Calculated properties

trigonal HfVTi3S10 in P3m1 by r²SCAN+D3(BJ) (remark: doubtful: the average over energy may be far from the value at the Fermi level itself, and can even change the other way) => N(E) within ~0.4 eV of EF 0.216 states/eV per atom
trigonal VSiC2 in P3m1 by HSE06 hybrid DFT => N(E) within ~0.4 eV of EF 0.215 states/eV per atom
orthorhombic NbMoSi in Pnma, under 15 GPa by r2SCAN meta-GGA => N(E) within ~0.4 eV of EF 0.603 states/eV per atom
tetragonal HfZrZn12In2 in I4/mmm, cell parameters taken from HfZrPd12In2 by r2SCAN meta-GGA => N(E) within ~0.4 eV of EF 0.416 states/eV per atom
cubic Sc3Te4 in I-43d, cell parameters taken from Np3Te4 by DFT (PBEsol) => N(E) within ~0.4 eV of EF 0.972 states/eV per atom
monoclinic ScZr2NbC4 in P2/m by HSE06 hybrid DFT => N(E) within ~0.4 eV of EF 0.123 states/eV per atom
tetragonal CuInSn in I-4m2 by DFT-LDA => N(E) within ~0.4 eV of EF 0.353 states/eV per atom
orthorhombic TaCo6Ag5 in Cmmm by DFT (PBEsol) => N(E) within ~0.4 eV of EF 1.218 states/eV per atom, near-EF spin polarization -68.92 %, largest on-site spin moment 1.283 Bohr magnetons
monoclinic HfZr2VN4 in C2, non-spin-polarized by OFR2 => N(E) within ~0.4 eV of EF 0.469 states/eV per atom
orthorhombic Ta2NbW5 in Cmmm by HSE06 hybrid DFT => N(E) within ~0.4 eV of EF 0.473 states/eV per atom
orthorhombic MnBSbO in Pmc21 by r2SCAN meta-GGA => N(E) within ~0.4 eV of EF 0.271 states/eV per atom, largest on-site spin moment 3.818 Bohr magnetons
orthorhombic Zr2Sn in Pnma by DFT-LDA => N(E) within ~0.4 eV of EF 0.901 states/eV per atom